{"formula": "Cu2SiSe2S", "sg": "Cmc21, orthorhombic", "xc": "N12", "remark": "doubtful: it includes the strain energy of another functional's geometry", "energy of mixing from Cu2SiS3 and Cu2SiSe3 in the Cmc21 structure [meV/atom]": 17}